DFT results

Formula; Symmetry; Functional; Volume-normalised absorption cross-section of a small spherical particle in water over 400–700 nm [μm²/μm³]; Volume-normalised absorption cross-section of a small spherical particle in water over 700–1350 nm [μm²/μm³]
CoNb4P; P4/mcc; r2SCAN; 9.9; 3.2
Cu3Ca2Si5; Ibam; r2SCAN; 12; 6.0
inverse Heusler AlCoFe2; -; r2SCAN; 15; 6.3
GaVTiC; P-6m2; r2SCAN; 12; 4.8
In5CrY; P4/mmm; r2SCAN; 13; 4.7
AuGaGe; P63mc; r2SCAN; 11; 6.8
MgAgAu2; Pmmn; r2SCAN; 24; 1.6
ordered ScSe0.25S0.75; Cmmm; r2SCAN; 45; 6.5
Pd6Si2B; P-62m; r2SCAN; 14; 9.0
VNbP; Pnma; r2SCAN; 12; 4.6
Zr5S2; C2/c; r2SCAN; 14; 4.4
Zr4AuC2As; P-6m2; r2SCAN; 14; 7.4